DFT results

Calculations on Zr2GeO6 (space group No. 15) with r2SCAN yield a density of 5.88 g/cm³, an energy above competing phases of 31 meV/atom and a cohesive energy of 6.67 eV/atom.